Calculated properties

We ran transition-state theory on HSE06-D3(BJ)//r2SCAN+rVV10 on the reaction O-[C6H11]* + MoO2Cl2 → O-MoOCl2(O[C6H11])* at a full inhibitor layer of 3-hexyne (bound by hexyne + H* → C6H11*; 2.7 per nm²) on amorphous TiO2 surface bearing 4.1 OH groups per nm² (at a gas pressure of 10 Pa, in a 1.46 nm² simulation cell) (remark: not checked against measurements; an unconfirmed saddle; one patch of a glass that a learned potential made; with estimated vibrations) and found that its log k (base 10, k in s⁻¹) for the surface reaction from the adsorbed state at 400 °C is 4.8.
We ran r2SCAN+rVV10 on ordinary Si–O bond in the vicinity of the interface of amorphous SiO2 on amorphous InGaZnO4 (0.1 Å into the amorphous InGaZnO4 from interface 2, total charge 0, reaction: Si-O + H2 → Si-H + H-O) (remark: one path at one site in one model; an end point may not be fully relaxed; more than one step, with one saddle converged; the path dips below its start; not checked against measurements) and found that its ETS − EIS is 1.80 eV.
We ran one-shot HSE06 on r2SCAN+rVV10 orbitals and geometries on a slab model of the orthorhombic Pca21 HfO2 (010) surface (free-standing, 6 cation layers) (P ∥ c, 1 × (O → 2 F) per face, 26 Å² cell) (remark: not checked against measurements; the k-mesh can miss a band edge) and found that its mean electron affinity χ of the two faces, referenced to the bulk conduction band minimum is 3.57 eV.
We ran HSE06 ΔSCF on r2SCAN geometries on a substitutional Se dopant next to a substitutional Se dopant in Si (charge 0, atom: Si with 3 Si at 2.32 to 2.34 Å and 1 Se at 2.41 Å, 2.4 Å from the defect) (remark: such values missed their lab check; one k-point can split like atoms by about 0.3 eV; the frozen core may make Si's shifts 10 to 20% too large; less sure, as charge may have moved towards the hole) and found that its Si 2p binding energy shift with respect to the pristine bulk is 0.28 eV.